rev-vdW-DF2 gives an ordered monolayer of the carboxylic acid C12H24O3 (R-COOH → RCOO* + ½ H2, R = 11-hydroxyundecyl) on clean RuAl(110) surface (surface density 5.32 molecules per nm², 2 in each cell) (remark: not checked against measurements; r2SCAN+rVV10's magnetism here may be an artefact) a reaction energy per molecule relative to the uncoated surface and gas-phase molecules (negative = favorable) of -2.46 eV, an area-normalised energy of reaction between the uncoated substrate and the vapour (negative when exothermic) of -13.1 eV/nm² and a substrate work function before coating of 4.94 eV.